Computed values

alpha-alumina in #167, Zn-Cu pair (Zn_Al–Cu_i), charge +1, spin 1/2, about C1 symmetry, nucleus: O with 3 Al at 1.85 to 2.03 Å, 1 Cu at 1.96 Å and 1 Zn at 2.13 Å, 1.96 Å from the atom with the most spin
functional: DD-PBE0 on HSE06 geometries
remark: the sign means little, as η is near 1
nuclear quadrupole coupling constant of ¹⁷O: -1.60 MHz